First-principles data

## Co diffusion along the Σ13 (431)[-111] symmetric tilt grain boundary in fcc Cu
RPBE results
remark: the same calculation in r2SCAN missed its lab check
ΔE_sub of Co relative to the most stable Co state there: 0.00 eV
ΔE(Co_Cu–V_Cu) vs. the lowest-energy Co configuration there: 0.14 eV
E(Co interstitial or interstitialcy) − E(most stable Co state there): 0.12 eV

## Co diffusing along the (10-11)[1-210] STGB of hcp Ru
r²SCAN results
remark: this method missed its lab check
ΔE_sub of Co relative to the most stable Co state there: 0.00 eV
ΔE(Co_Ru–V_Ru) vs. the lowest-energy Co configuration there: 2.01 eV
E(Co interstitial or interstitialcy) − E(most stable Co state there): 4.00 eV

## cobalt migration along a Σ5 [001](310) symmetric tilt grain boundary of bcc-Nb
RPBE results
remark: the same calculation in r2SCAN missed its lab check; metastable, as the host can rebuild around the defect
ΔE_sub of Co relative to the most stable Co state there: 0.31 eV
E(Co interstitial or interstitialcy) − E(most stable Co state there): 0.00 eV